{"compound": "C9H10N4S2", "space_group": "P-1", "method": "r2SCAN+rVV10", "energy above hull [meV/atom]": 216, "cohesive energy [eV/atom]": 4.72, "density [g/cm³]": 1.54}